Computed values

## orthorhombic Sn2HfSiO8 [Immm, #71], neutral Sn-site vacancy, 24-atom cell, μi = μi(pure element)
r²SCAN results
defect formation enthalpy ΔHf: 11.37 eV

## monoclinic Al4Fe8U [C2/m, #12], neutral Fe-site vacancy (site 1 of 2), 26-atom cell, μi = μi(pure element)
GGA-PBEsol results
remark: doubtful
defect formation enthalpy ΔHf: 2.02 eV

## orthorhombic Pb4F7I [Cmcm, #63], neutral F-site vacancy (11-fold site), 24-atom cell, μi = μi(pure element)
r²SCAN results
defect formation enthalpy ΔHf: 5.20 eV

## WTi3O8 [Immm], neutral Ti vacancy (site 2 of 2), 36-atom cell, from the pure elements
DFT-LDA results
remark: doubtful: it includes the strain energy of another functional's geometry
defect formation enthalpy ΔHf: 4.82 eV

## tetragonal Pd6TaCa [P4/mmm, #123], neutral Ta-site vacancy, 32-atom cell, μi = μi(pure element)
OFR2 results
remark: doubtful: it includes the strain energy of another functional's geometry
defect formation enthalpy ΔHf: 3.90 eV

## Cd4SnS5 [I4/mmm], neutral Cd vacancy (site 2 of 2), 50-atom cell, from the pure elements
r2SCAN+D3(BJ)-ATM results
defect formation enthalpy ΔHf: 1.08 eV

## HfSnS2Te2 [P-3m1], neutral S vacancy, 24-atom cell, from the pure elements
optB88-vdW results
defect formation enthalpy ΔHf: 1.44 eV

## monoclinic Al3GaN3P [Cm, #8], neutral Ga-site vacancy (next to 4 N), 32-atom cell, μi = μi(pure element)
r²SCAN results
defect formation enthalpy ΔHf: 5.74 eV